Calculated properties

| Crystal | Space group | Case | Functional | Remark | Result |
|---|---|---|---|---|---|
| lithium aluminum disulfide (LiAlS2) | P3m1, trigonal | (11-20) slab, 11.3-Å-thick slab | DFT-r2SCAN | doubtful: it includes the strain energy of another functional's geometry | γ_surf 0.33 J/m² |
| TaSiC2 | R3m | (11-20) surface, 6.4 Å film | DFT-r2SCAN | - | conduction band minimum below the vacuum level 4.04 eV |
| AlCu | - | (11-20) film, roughly 10 Å in thickness, outermost Al sites occupied by Sn | DFT-PBEsol | - | mean NN distance 2.494 angstrom; thickness d from the bottommost to the topmost atom 9.244 angstrom; distance from a substituted site to the nearest host atom in the film 2.657 angstrom |
| face-centered cubic platinum | - | substitutional palladium, 1-in-27 replacement | DFT (LDA) | doubtful | density of states within about 0.4 eV of the Fermi energy 1.547 states/eV per atom |
| B2 cobalt monoaluminide(110) surface | - | 12.1-Å-thick slab | DFT-r2SCAN | doubtful: it includes the strain energy of another functional's geometry | γ_surf 2.45 J/m² |
| Hf3ZrN4(100) surface | Imm2, orthorhombic | 4.7-Å-thick slab | MACE-MPA-0 (machine-learned potential) | - | γ_surf 2.21 J/m² |
| γ-TaNO(100) surface | - | 12.4-Å-thick slab | rSCAN | - | ionization potential 7.22 eV |
| In3GaS4 | Cm, monoclinic | sheet, 2L | rev-vdW-DF2 | doubtful | ionization potential 6.40 eV |
| CsLuS2 | R-3m | (11-20) surface, 4.0 Å film | MACE-MPA-0 (machine-learned potential) | - | γ_surf 0.34 J/m² |
| Li2GaAlGe2 | R3m, rhombohedral | neutral aluminum on the gallium site, supercell of 24 atoms | DFT-PBE | - | mean outward displacement of first-shell atoms from the defect site -0.017 angstrom; max. displacement of host atoms 0.020 angstrom |
| Ru5Pt | P-6m2, hexagonal | ε_biaxial = +1.5%, strain plane (0001) | rev-vdW-DF2 | - | density of states within about 0.4 eV of the Fermi energy 0.987 states/eV per atom |
| Y2TaNbO8 | P2 | - | SevenNet-0+D3(BJ) (machine-learned potential) | - | formation energy -3.26 eV/atom |
| Si5Ge3 | P-43m, cubic | - | PBEsol0 | - | calculated largest spacing between adjacent energy levels near the Fermi level 1.659 eV; calculated HOMO-LUMO energy gap ΔEHL 1.659 eV |
| ZrTiSi2 | P2_1/m, monoclinic | - | revPBE | - | density of states within about 0.4 eV of the Fermi energy 0.358 states/eV per atom |
| Fe3MnPtNi(110) surface | P4mm, tetragonal | 5.4-Å-thick slab | DFT-r2SCAN | - | magnetic moment 2.35 μB per atom |
| delta-molybdenum mononitride | P6_3mc, hexagonal | sulfur substitutional on nitrogen (site 2 of 2), 1-in-16 replacement | DFT-PBEsol | - | length of lattice vector a 5.729 angstrom; unit-cell edge length c 5.686 angstrom; mean distance between the dopant and its 6 nearest neighbours 2.349 angstrom; per-atom volume change ΔV/V0 2.610 % |